r2SCAN predicts that monoclinic Zn8Si18O41(BO3)2 [#5] has a modulus of rigidity (G) of 33 GPa and a modulus of elasticity of 79 GPa.